Calculated properties

[revTPSS] rhombohedral Mg2SnSiO6 [R3], point defect In_Si, 1 of 4 replaced: calculated widest gap near the Fermi level = 3.345 eV, calculated gap between filled and empty levels = 0.000 eV
[DFT-LDA] triclinic SiO2 (silicon dioxide) [P1], point defect Sb_Si (site 3 of 4), 1 of 8 replaced: calculated widest gap near the Fermi level = 3.501 eV, calculated gap between filled and empty levels = 0.441 eV [lab value: undoped SiO2 (phase not stated): band gap = 9.0 eV (indirect)]